DFT results

crystal  symmetry  system  functional  remark  result
diamond (C)  -  (Ge_C + Si_C) complex  DFT (r2SCAN)  -  minimum energy found with respect to the nearest pair for charge 0 and defect–defect distance 2.52 Å -2.93 eV; minimum energy found with respect to the nearest pair for charge 0 and defect–defect distance 2.95 Å -3.01 eV; minimum energy found with respect to the nearest pair for charge 0 and defect–defect distance 3.56 Å -2.80 eV
C8H8Br2CoN2S2(11-1) surface  C2/c  H-terminated, with H and C beneath, from the bulk band edges  hybrid DFT (HSE06)  -  ionization potential 6.7 eV
BaPdS2  Cmcm  Pm_Pd defect  r2SCAN+rVV10 with HSE06 band edges  further charges may be stable  number of unpaired electrons outside 4f shells in charge state +1 0.00; number of unpaired electrons outside 4f shells in charge state 0 1
TiMnIrGe  F-43m  (111) surface, ending in Mn over Ge  DFT (r2SCAN)  -  work function 3.6 eV
Cs2CrO4(001) surface  Pnma  Cs-terminated, with 2 O beneath, from the bulk band edges  DFT (r2SCAN)  -  electron affinity χ 2.0 eV
marcasite-type FeSe2  Pnnm  F_Se defect  r2SCAN with HSE06 band edges  -  free-to-bound emission linewidth at 300 K (hole capture in charge state -1) 0.25 eV
CuGaSe1.25S0.75  I-42d  disordered solid solution  hybrid DFT (HSE06)  -  calculated E_gap with SO coupling 1.59 eV; calculated bowing constant of the band gap 0.15 eV
MgF2  Pa-3  (110) surface, ending in F over Mg2F2, from the bulk band edges  hybrid DFT (HSE06)  -  electron affinity χ 0.8 eV
NaPr2OsO6(010) surface  P2_1/c  O-terminated, with O and Pr beneath  DFT (r2SCAN)  4f moments left out  magnetic moment within the atomic spheres of the uppermost Os atoms 1.15 Bohr magnetons
AlAsO4  P3121  Mo on As's site  DD-RSH-CAM  -  trap level E_t − E_v (+/0) 5.63 eV; trap depth E_c − E_t (+/0) 3.65 eV; trap level E_t − E_v (0/−) 8.44 eV; trap depth E_c − E_t (0/−) 0.84 eV
Ca4Al2Si2O11  C2  Ti on Al's site, in the growth that favours it most  r2SCAN with HSE06 band edges  -  formation energy ΔE_f with the Fermi level at the center of the bandgap -0.02 eV
NiPtIrO6  P-31c  -  DFT (r2SCAN)  -  magnetization 0.12 T; spin polarization at E_F -82 %